Simulation summary

* InTaO$_{2}$ (space group #194): r2SCAN+rVV10 bulk modulus K 125 GPa
* CuPt2Ru2IrO12 (space group Cmmm): r²SCAN bulk modulus K 247 GPa
* Ba$_{2}$In$_{2}$O$_{5}$ (space group #55): r²SCAN bulk modulus K 99 GPa
* AgPbRu$_{2}$O$_{7}$ (space group #74): r²SCAN bulk modulus K 164 GPa
* Ga(SO4)F (space group C2/c): r2SCAN+rVV10 bulk modulus K 81 GPa
* CaGe2S5 (space group Cmce): r²SCAN bulk modulus K 29 GPa
* MgPd$_{2}$Sn (space group #139): r²SCAN bulk modulus K 125 GPa
* Mg$_{3}$TeO$_{6}$ (space group #146): r²SCAN bulk modulus K 151 GPa
* La$_{2}$Ni$_{2}$Al (space group #71): r²SCAN bulk modulus K 73 GPa
* Y$_{2}$Cu$_{2}$O$_{2}$(OH)SeS (space group #166): r2SCAN+D4 bulk modulus K 83 GPa
* LiCuMg$_{2}$Te$_{3}$ (space group #63): r²SCAN bulk modulus K 26 GPa
* ZrRhIr2Au2 (space group C2/m): r²SCAN bulk modulus K 213 GPa
* BiHf$_{7}$O$_{16}$ (space group #1): r²SCAN bulk modulus K 193 GPa
* Rb$_{3}$Er$_{2}$SbS$_{6}$ (space group #12): r²SCAN bulk modulus K 47 GPa
* SrLa$_{2}$Sb$_{5}$Se$_{4}$S$_{8}$ (space group #1): r²SCAN bulk modulus K 30 GPa
* CsLiNi12Sb2O18 (space group P1): r2SCAN+U bulk modulus K 93 GPa